{"compound": "Hf2InB2", "space_group": "Cmmm", "method": "PET-MAD-S 1.6 (machine-learned potential)", "remark": "doubtful: it relaxed to a cell whose proportions differ from the given one's by over 8%", "Voigt–Reuss–Hill shear modulus [GPa]": 57.62, "polycrystalline Young's modulus (Hill) [GPa]": 148.3, "polycrystalline Poisson's ratio ν (Hill average)": 0.287, "polycrystalline P-wave velocity [km/s]": 4.228, "S-wave velocity of the polycrystalline material [km/s]": 2.312, "Debye characteristic temperature from elastic data [K]": 309.9}
{"compound": "orthorhombic LuCuSrSe3", "space_group": "Cmcm, orthorhombic", "method": "PBEsol", "Voigt–Reuss–Hill shear modulus [GPa]": 21.43, "polycrystalline Young's modulus (Hill) [GPa]": 56.90, "polycrystalline Poisson's ratio ν (Hill average)": 0.327, "polycrystalline P-wave velocity [km/s]": 3.498, "S-wave velocity of the polycrystalline material [km/s]": 1.772, "Debye characteristic temperature from elastic data [K]": 208.5}